Calculations on hexagonal ZnTiO₃ with r2SCAN+U yield a magnetic moment per atom of 0.00 μB per atom.

Calculations on TlCu5V3O13 in P-1 with r2SCAN+U (remark: the magnetic order is undecided) yield a magnetic moment per atom of 0.00 μB per atom.